Dy2AuAl6Si4 (No. 166) by r²SCAN => nearest-neighbour Al–Si distance 2.50 Å, nearest-neighbour Au–Al distance 2.55 Å, nearest-neighbour Dy–Si distance 2.95 Å
Cu2(HF)2(HF2)F2 (No. 15) by r²SCAN => nearest-neighbour H–F distance 1.05 Å, nearest-neighbour Cu–F distance 1.99 Å
LaIn5Al (P4/mmm) by r²SCAN => nearest-neighbour In–Al distance 2.90 Å, dNN(In–In) 3.05 Å, nearest-neighbour La–In distance 3.34 Å
V7Pd (I4/mmm) by r²SCAN => dNN(V–V) 2.52 Å, nearest-neighbour V–Pd distance 2.62 Å
MnF3 (P42/mnm) by r2SCAN+U => nearest-neighbour Mn–F distance 1.83 Å
LiCrV(PO4)2F2 (P1) by r2SCAN+U => nearest-neighbour P–O distance 1.51 Å, nearest-neighbour V–O distance 1.77 Å, nearest-neighbour V–F distance 1.89 Å, nearest-neighbour Li–F distance 1.91 Å, nearest-neighbour Cr–F distance 1.92 Å
Ba3Rh7P2 (No. 166) by r²SCAN => nearest-neighbour Rh–P distance 2.28 Å, dNN(Rh–Rh) 2.76 Å, nearest-neighbour Ba–Rh distance 3.31 Å, dNN(Ba–Ba) 3.38 Å
Co3NbO8 (P1) by r2SCAN+U => nearest-neighbour Co–O distance 1.83 Å, nearest-neighbour Nb–O distance 1.87 Å
Cu3Sb (P63/mmc) by r²SCAN => dNN(Cu–Cu) 2.56 Å, nearest-neighbour Cu–Sb distance 2.76 Å
CeCuH4 (No. 40) by r²SCAN => nearest-neighbour Cu–H distance 1.62 Å, nearest-neighbour Ce–H distance 2.40 Å
Ca3Si2 (No. 127) by r²SCAN => dNN(Si–Si) 2.40 Å, nearest-neighbour Ca–Si distance 3.14 Å
Mg3RuAg2In3 (No. 189) by r²SCAN => nearest-neighbour Ru–In distance 2.73 Å, nearest-neighbour Ag–In distance 2.85 Å, nearest-neighbour Mg–Ru distance 2.94 Å